Simulation summary

Calculations on a pair made of an interstitial hydrogen atom and a silicon substitutional on hafnium (Hᵢ–Si_Hf) in m-HfO₂ (spin-polarized, total moment 1 μB at charge state 0 and 0 μB at charge state -1) with HISS (remark: one charge is never the lowest (negative U); such values missed their lab check) yield a relaxation energy (charge 0, from the geometry of charge -1) of 2.55 eV and a relaxation energy (charge -1, from the geometry of charge 0) of 3.05 eV. Calculations on a pair made of the carbon self-interstitial and a scandium substitutional on silicon (Cᵢ–Sc_Si) in 4H-SiC (P6₃mc, #186) (quasi-cubic Si site, spin moment 0 μB in charge state +1 and 1 μB in charge state 0) with DFT (r2SCAN) (remark: such values missed their lab check) yield a relaxation energy (charge +1, from the geometry of charge 0) of 0.66 eV, a Huang Rhys factor (charge +1, from the geometry of charge 0) of 16, an effective phonon energy (charge +1, along the +1/0 configuration coordinate) of 38 meV, a relaxation energy (charge 0, from the geometry of charge +1) of 0.63 eV, a Huang Rhys factor (charge 0, from the geometry of charge +1) of 13 and an effective phonon energy (charge 0, along the +1/0 configuration coordinate) of 44 meV. With DD-r2SCAN, we obtain for Zn on Si's site next to interstitial C in diamond cubic Si (Fd-3m) (net spin 1 μB at charge -1 and 0 μB at charge -2, in a metastable form at charge -1) (remark: the same atoms are lower as another defect; such values missed their lab check) a relaxation energy (charge -1, from the geometry of charge -2) of 0.10 eV, a Huang Rhys factor (charge -1, from the geometry of charge -2) of 3.1, an effective phonon energy (charge -1, along the -1/-2 configuration coordinate) of 31 meV, a relaxation energy (charge -2, from the geometry of charge -1) of 0.10 eV, a Huang Rhys factor (charge -2, from the geometry of charge -1) of 3.1 and an effective phonon energy (charge -2, along the -1/-2 configuration coordinate) of 32 meV.